With rev-vdW-DF2, we obtain for O-precovered Ru(0001) (9.8 O per nm²) with adsorbed RuO₄ (supercell area of 1.02 nm²) a net Bader charge of the adsorbate of -1.09 e, a ΔΦ_ads of 0.14 eV and a highest-frequency harmonic mode of the adsorbate of 928 cm-1.
Calculations on W substituting for In near the a-Al₂O₃/a-In₃GaZn₂O₈ interface (0.3 angstroms inside the In₃GaZn₂O₈ (amorphous) from interface 1) with HISS (remark: one site in one model; one charge is only metastable; the glass itself may hold the carrier; the same calculation in HSE06 missed its lab check) yield an ε(+3/+2) − E_VBM, a-In₃GaZn₂O₈ of 3.36 eV, an ε(+3/+1) − E_VBM, a-In₃GaZn₂O₈ of 3.64 eV and an ε(+2/+1) − E_VBM, a-In₃GaZn₂O₈ of 3.92 eV.
With RPBE on rescaled r²SCAN geometries, we obtain for a free-standing 0.41 nm thick (100) film of Ag (Fm-3m) (2 atomic layers, 300 K, current along [011]) (remark: not checked against measurements) a ballistic Landauer conductance per unit width at μ − E_F = -0.2 eV of 4.95 G₀/nm, a ballistic Landauer conductance per unit width at μ − E_F = -0.1 eV of 5.07 G₀/nm, a ballistic Landauer conductance per unit width at μ − E_F = +0.1 eV of 5.28 G₀/nm and a ballistic Landauer conductance per unit width at μ − E_F = +0.2 eV of 5.39 G₀/nm.
Calculations on the (201) surface of TiSi (titanium monosilicide) (Pnma) (outer planes as cut: TiSi/Ti/Ti/TiSi at depths of 0.0/0.6/0.7/1.3 Å, axes: 6.5 × 3.6 × 5.0 Å) with r²SCAN+rVV10//rev-vdW-DF2 (remark: not checked against measurements) yield a surface energy γ (at mid-range chemical potentials) of 3.0 J/m2.
With LAK on r²SCAN geometries, we obtain for an O atom (bonded to 1 In, 1 Ga and 2 Zn at 1.84 to 2.38 Å) (the lower in coupling of 2 such) in amorphous multicomponent oxide with In, Ga and Zn cations in a mole ratio of 1:1:4 (quenched structure 2, no defects) (remark: such values missed their lab check; a learned potential made the glass) a ¹⁷O quadrupole coupling C_Q (eQV_zz/h) of 1.58 MHz.
With RPBE + dilute-defect thermodynamics with r²SCAN vibrations, we obtain for a vacant hafnium site in HfSi (hafnium monosilicide) (Pnma) (remark: the same calculation in r2SCAN missed its lab check on diffusion in compounds) a base-10 logarithm of the equilibrium number of defects per lattice site at 400 °C in the stoichiometric compound of -14.5, a log10 c_eq (per lattice site) at 400 °C, Hf-rich by 0.2 at.% of -26.5 and a log10 c_eq (per lattice site) at 400 °C, Si-rich by 0.2 at.% of -6.0.
Calculations on cyclo[CCH₂CH₂CHCHCH₂CH₂CH]* → cyclo[CCH₂CH₂CHCHCHCH₂CH]* + H* on Al-terminated θ-CuAl₂(001) with optB88-vdW//rev-vdW-DF2 (remark: not checked against measurements) yield a reaction energy for separately adsorbed reactants and products of 0.20 eV.
Calculations on the etch step *TiCl + *O + HF(g) + HF(g) → *TiCl-F + *O-H + HF(g) (HF splitting its H-F bond over TiCl and O, with a second HF as the proton's relay) on chlorinated rutile TiO2(110), with 2.6 terminal Cl and 2.6 bridging Cl per nm² (1.15 nm² cell) with HSE06-D3(BJ)//r²SCAN+rVV10 (remark: not checked against measurements; includes the strain of a crowded layer; no saddle was found; other bonds change too; sensitive to the slab's thickness; the barrier from the intact adsorbed state is unknown) yield an overall barrier including desorption (largest rise from any state to a later one) of 0.60 eV.